First-principles data

- the aqueous oxidation of the Si-Si bond of SiF-Si at a corner of a ten-atom cage cut from silicon and capped with H, as on a (111) face (a cluster model of silicon) by H2O2, 3 further explicit waters, etchant at 1 mol/L, multistep oxidation: B3LYP-D4/C-PCM (remark: this method missed its lab check) rise in G at 25 °C evaluated between the same two points as the ωB97M-V barrier 84.7 kJ/mol
- reaction of the silicon oxynitride model cluster Si(NH₂)₂(OH)-OSiH₃ with HF in water to break the Si–O bond, explicit solvation by 3 further H2O, 1 mol dm⁻³ etchant, by an associative mechanism: B3LYP-D4/C-PCM (remark: this method missed its lab check; probably overstates the barrier, as another protonated group would leave first) rise in G at 25 °C evaluated between the same two points as the ωB97M-V barrier 67.0 kJ/mol
- breaking of the Si-O bond in a cluster model of SiO₂, Si(OSiH₃)F₂-OSiH₃, on reaction with F⁻ in the aqueous phase, explicit solvation by 3 further H2O, 1 mol dm⁻³ etchant, by an associative mechanism: B3LYP-D4/C-PCM (remark: this method missed its lab check) rise in G at 25 °C evaluated between the same two points as the ωB97M-V barrier 55.3 kJ/mol
- neutral Si–N hydrolysis of SiF₃-NHSiH₃ (Si3N4 cluster model) in water, microsolvated by 3 additional waters, in pure water, associative channel: B3LYP-D4/C-PCM (remark: this method missed its lab check; ωB97M-V's Si-N barriers are far below those from measured etch rates) rise in G at 25 °C evaluated between the same two points as the ωB97M-V barrier 24.3 kJ/mol
- aqueous cleavage of the Ge-H bond of GeH(GeH3)2-H (a cluster model of germanium) by water (helped by NH3), 3 additional explicit water molecules, 1 M etchant, direct pathway without adduct formation: B3LYP-D4/C-PCM (remark: this method missed its lab check; ωB97M-V's barriers for Ge and SiGe are far above those from measured etch rates) rise in G at 25 °C evaluated between the same two points as the ωB97M-V barrier 145.5 kJ/mol
- OH⁻-induced Si–C bond scission in SiF₃–CH₃ (low-k OSG cluster model) in aqueous solution, explicit solvation by 2 further H2O, 1 mol dm⁻³ etchant, by an associative mechanism: B3LYP-D4/C-PCM (remark: this method missed its lab check) rise in G at 25 °C evaluated between the same two points as the ωB97M-V barrier 159.0 kJ/mol
- the aqueous cleavage of the Si-N bond of Si(NHSiH3)2(NH2)-NHSiH3 (a cluster model of silicon nitride) by water, 3 further explicit waters, in pure water, associative path: B3LYP-D4/C-PCM (remark: this method missed its lab check; ωB97M-V's Si-N barriers are far below those from measured etch rates) rise in G at 25 °C evaluated between the same two points as the ωB97M-V barrier 85.7 kJ/mol
- Ga–As bond scission in Ga(OH)₂(H₂O)-AsH₂, a molecular model of GaAs, via acidic hydrolysis with H₃O⁺ in water, 1 further explicit water, etchant at 1 mol/L, hydrolysis: B3LYP-D4/C-PCM (remark: this method missed its lab check; the metal has fewer neighbors than in many solids, so may react far more easily than its film; the metal may hold too few waters; with so few waters the separated reactants lie too high, so the etchant seems too reactive; ωB97M-V's barriers on metals are below measured ones) rise in G at 25 °C evaluated between the same two points as the ωB97M-V barrier 68.3 kJ/mol